Computed values

Formula	Symmetry	Case	Functional	Volume [Å³/atom]
rhombohedral Hf2Zr2Ti3N7	No. 160	(0001) biaxial strain, ε = -0.75%	DFT-LDA	10